First-principles data

ZnSb2Se (R3m) by HSEsol → calculated least direct gap 0.72 eV, density 5.73 g/cm³, energy above competing phases 129 meV/atom
ZnGa2SiAs4 (I-4) by r²SCAN → volume 22.1 Å³/atom
tetragonal AlCrMoO₆ (P4₂nm) by r²SCAN+U → largest atomic moment 2.37 μB, magnetisation 0.00 T, lead of parallel spins over the best other order -3 meV per magnetic atom
monoclinic Rb₄Re₂O₉ (P2₁) by r²SCAN0 → calculated least direct gap 4.58 eV, density 4.81 g/cm³, energy above competing phases 44 meV/atom
Ru2HfSi (Fm-3m), (331) surface by r²SCAN → surface energy 2.71 J/m2
Cs2MgGeTe4 (I-42m) by r²SCAN+rVV10 → shear modulus 10 GPa, Young's modulus 27 GPa
orthorhombic Na₃Cu₃SeS₂ (Pmmn) by r²SCAN+rVV10 → calculated band gap 0.76 eV
orthorhombic YBiTeO₆ (P2₁2₁2₁), temperature: 300 by r²SCAN → lattice thermal conductivity in its best direction at 300 K by the Boltzmann equation in r2SCAN 2.04 W/(m K), mean lattice thermal conductivity with one isotope of each element at 300 K by the Boltzmann equation in r2SCAN 1.70 W/(m K), share of the heat-carrying phonons' scattering that is by four-phonon collisions at 300 K by the Boltzmann equation in r2SCAN 6.9 %, free path beyond which half of the heat is carried at 300 K by the Boltzmann equation in r2SCAN 22.0 nm, lattice thermal conductivity along a at 300 K by the Boltzmann equation in r2SCAN 2.04 W/(m K), lattice thermal conductivity along b at 300 K by the Boltzmann equation in r2SCAN 1.28 W/(m K)
(100) monoclinic Cs₂TlP₇ surface (Cc) by r²SCAN+rVV10 → surface energy 0.30 J/m2
TaNiGe (Pnma), (013) surface, no spin by r²SCAN → work function 4.46 eV
(102) tetragonal Cu₂BeSnTe₄ surface (I4̄) by r²SCAN+rVV10 (remark: may be polar) → surface energy 0.56 J/m2
(101̄0) trigonal Mo₂Tc surface (P3̄m1) by r²SCAN+rVV10 → work function 4.34 eV